Simulation summary

Calculations on B at the Σ5 (310)[001] symmetric tilt grain boundary in fcc Ir (most stable site, one solute atom per 0.94 nm²) with r²SCAN yield a distance from the B solute to the nearest Ir atom of 2.07 Å, a net atomic charge of the B solute (Bader) of 0.39 e and a volume of the Voronoi polyhedron around the B solute of 10.5 Å³.